First-principles data

formula	space group	theory	remark	result
In2SbP	I-42d	HSE06 with spin-orbit coupling where it matters, over all directions	-	effective mass of electrons 0.05 m_0
Pt(100)/NiAs(10-11) junction, fit 3	-	r²SCAN+rVV10	-	separation work 3.42 J m⁻²; d_min (film–substrate) 2.39 Å; contact potential difference Φ(Pt) − Φ(NiAs) 1.15 eV
R-3m PtCoO2(01-12) on F-43m BP(111)B	-	r²SCAN+rVV10	this method failed a lab check: work of separation	separation work 2.20 J m⁻²
Bi(0001) on LaInO3(100) (orthorhombic perovskite structure)	-	r²SCAN+rVV10 with HSE06 band edges	-	barrier height ΦBn 1.69 eV